{"compound": "Ta diffusion along the coincidence interface between Ru (0001) and the N-terminated (111) face of TiN", "system": "16:13 coincidence cell, rotation angle 13.9°, TiN strained by 0.3% and 0.3%", "method": "GGA-PBEsol", "remark": "the same calculation in r2SCAN missed its lab check; an idealized interface", "Em(Ta_Ru–V_Ru) along [2-1-10] [eV]": 2.82, "Em(Ta_Ru–V_Ru) along [01-10] [eV]": 2.82}